DFT results

formula	space group	system	theory	remark	result
3C-CSi	-	iron-for-silicon substitution, 3C polytype, charge 0, spin 2, about C3v symmetry, nucleus: C with 3 Si at 1.86 to 1.89 Å and 1 Fe at 1.97 Å, 1.97 Å from the atom with the most spin, mean of 3 alike	HSE06	may be spin-contaminated	¹³C isotropic hyperfine parameter a_iso 4.31 MHz; ¹³C anisotropic hyperfine parameter b (A∥ = a + 2b) 3.44 MHz; ∫(ρ↑ − ρ↓) dV over the atom's Voronoi cell 0.115 electrons; s-orbital spin population in the atom's PAW sphere 0.003 electrons; integrated p spin density inside the atomic PAW sphere 0.046 electrons
wurtzite AlN	P63mc	Cr on Al's site, charge -1, spin 2, about C3v symmetry, nucleus: N with 3 Al at 1.83 to 1.85 Å and 1 Cr at 2.07 Å, 2.07 Å from the atom with the most spin, mean of 3 alike	r2SCAN on HSE06 geometries	-	e²Qq/h (¹⁴N) 0.43 MHz; ∫(ρ↑ − ρ↓) dV over the atom's Voronoi cell 0.063 electrons
Al2O3 (amorphous, 7.2 surface OH per nm²)	-	N atom (bonded to 2 C and Mo) of intact adsorbed Mo(NtBu)2(NMe2)2, coverage 0.45 per nm²	PBEsol ΔSCF on r2SCAN+rVV10 geometries	not checked against measurements; one small patch, and a learned potential made the glass; the surface is metastable, as it has a lower form; at best metastable, as a reacted form is lower; a bond of the surface opens	N 1s core-level shift (CLS) vs. N bonded to 2 C and Mo in gas-phase Mo(NtBu)2(NMe2)2 0.53 eV
Zn2SnO4 (P4122) with a 3.12% Ce fraction on the Zn sublattice (7.7×10²⁰ cm⁻³)	-	periodic array of neutral dopants, site beside 4 O, at the undoped r2SCAN lattice, no spin-orbit coupling	TASK on r2SCAN geometries	the same calculation in HSE06 missed its lab check; the relaxation didn't fully converge	optical bandgap increase with E_F raised rigidly in the undoped host bands to give the same electron count 0.881 eV; rigid-band conductivity effective mass of the pure host at the same free-electron density 0.416 m_0; unscreened plasma frequency ħω_p (rigid-band model of the undoped host, same electron density) 1.60 eV